Simulation summary

[r²SCAN+rVV10] RbYPuCl6 (space group P-31c): electron mass (in the ab plane) = 6.6 m_e, electron mass (along c) = 23 m_e
[r2SCAN] KCuPO4 (space group Cmce): electron mass (along a) = 4.4 m_e
[r²SCAN+rVV10] Rb2PbCl4 (space group Pbam): electron mass (along c) = 0.37 m_e, electron mass (along a) = 2.1 m_e, electron mass (along b) = 8.0 m_e
[r2SCAN] Na3Al2As3 (space group Cmcm): electron mass (along c) = 0.35 m_e, electron mass (along b) = 0.65 m_e, electron mass (along a) = 0.66 m_e
[r²SCAN+U+rVV10] RbBiCo2Cl8 (space group R-3): electron mass (in the ab plane) = 9.0 m_e
[r²SCAN+rVV10] PbMgSn2Br8 (space group P2/m): electron mass (at 13° from [101]) = 0.34 m_e, electron mass (along b) = 0.81 m_e, electron mass (at 16° from [10−1]) = 1.1 m_e
[r²SCAN+rVV10] Cd2O(OH)2 (space group P-3m1): electron mass (in the ab plane) = 0.23 m_e, electron mass (along c) = 0.38 m_e
[r2SCAN] Y4N2Te2Se (space group C2/m): electron mass (along b) = 0.24 m_e, electron mass (at 4° from [10−1]) = 1.4 m_e, electron mass (at 26° from the normal to the ab plane) = 4.9 m_e
[r²SCAN+rVV10] Na2TlBiCl6 (space group R3): electron mass (in the ab plane) = 2.8 m_e, electron mass (along c) = 3.9 m_e
[r2SCAN] Ag2TaV2S6 (space group P-1): electron mass (at 26° from [1−10]) = 2.4 m_e, electron mass (at 14° from b) = 4.2 m_e, electron mass (at 16° from the normal to the ab plane) = 7.4 m_e
[r2SCAN] Ba7Cu3H17 (space group P31c): electron mass (in the ab plane) = 1.7 m_e, electron mass (along c) = 0.95 m_e
[r²SCAN+rVV10] CH2O2·HF (space group Pnma): electron mass (along a) = 4.1 m_e, electron mass (along b) = 9.1 m_e, electron mass (along c) = 11 m_e
[r²SCAN+rVV10] C12H15F3N4O2Sn (space group P-1): electron mass (at 2° from b) = 2.4 m_e, electron mass (at 16° from the normal to the bc plane) = 36 m_e
[r2SCAN] Na3Cd3ReO8 (space group R-3m): electron mass (in the ab plane) = 1.6 m_e, electron mass (along c) = 2.6 m_e
[r²SCAN+U] high-pressure orthorhombic WO2: electron mass (along c) = 1.7 m_e, electron mass (along a) = 3.4 m_e, electron mass (along b) = 4.1 m_e
[r2SCAN] PbZrO3 (space group Pnma): electron mass (along b) = 0.28 m_e, electron mass (along c) = 0.51 m_e, electron mass (along a) = 0.57 m_e
[r2SCAN] TlCd2PaO6 (space group R3): electron mass (in the ab plane) = 0.52 m_e, electron mass (along c) = 0.61 m_e
[r²SCAN+U] Fr2AgCoF6 (space group Immm): electron mass (along c) = 23 m_e
[r²SCAN+rVV10] MgCdSe2 (space group Pc): electron mass (at 18° from the normal to the bc plane) = 0.16 m_e, electron mass (along b) = 0.17 m_e, electron mass (at 18° from c) = 0.19 m_e
[r²SCAN+rVV10] ErHBr2 (space group R3m): electron mass (in the ab plane) = 1.4 m_e, electron mass (along c) = 0.70 m_e
[r2SCAN] BiScGeO5 (space group C2/c): electron mass (along [101]) = 0.55 m_e, electron mass (at 6° from [10−1]) = 1.4 m_e, electron mass (along b) = 3.0 m_e
[r2SCAN] Cu3TaTeS3 (space group R3m): electron mass (in the ab plane) = 1.2 m_e, electron mass (along c) = 1.1 m_e
[r²SCAN+rVV10] PrSCl (space group P21/c): electron mass (at 8° from c) = 0.77 m_e, electron mass (at 8° from the normal to the bc plane) = 1.1 m_e, electron mass (along b) = 2.2 m_e
[r²SCAN+rVV10] C2H9N5O7 (space group P-1): electron mass (at 24° from the normal to the bc plane) = 18 m_e, electron mass (at 10° from [1−1−1]) = 36 m_e